Simulation summary

Ag solute at the (101̄2)[12̄10] symmetrical tilt grain boundary in hcp Ru, on a Ru site at a distance of 1.3 Å from the grain boundary plane, 1 solute atom per 0.69 nm² of boundary by r²SCAN (remark: this method missed its lab check) => segregation energy from a substitutional site in bulk Ru (negative if bound) -0.32 eV